[r2SCAN+rVV10] bromine-covered germanium (001) 2×1 surface, reaction H2(g) + Br* → H* + HBr(g) (exchange with a surface group; the two bonds swap partners) at a surface Ge atom, 2.56 nm² simulation cell: d(H–Ge) at the TS (bond formed) = 1.82 angstrom, d(H–Br) at the TS (bond formed) = 1.95 angstrom, TS bond length of the H–H bond that is cleaved = 0.87 angstrom, d(Ge–Br) at the TS (bond cleaved) = 2.99 angstrom, lower bound on the magnitude of the imaginary frequency at the transition state = 571 cm^-1
[r2SCAN+rVV10] otherwise clean Si0.5Ge0.5(001)(2×1) of an unrelaxed epilayer lattice-locked to silicon, −2.0% biaxial strain, reaction BH* → B* + H* (decomposition of an adsorbed fragment; the group's H moves to a surface Ge atom that is bonded to its site) bridging neighbouring atoms of two dimers in one row (Si and Si), 2.36 nm² simulation cell (remark: one random arrangement of the alloy; the reference surface relaxed to a lower form; the surface rearranged as it relaxed): d(H–Ge) at the TS (bond formed) = 1.69 angstrom, d(B–H) at the TS (bond cleaved) = 1.71 angstrom, lower bound on the magnitude of the imaginary frequency at the transition state = 812 cm^-1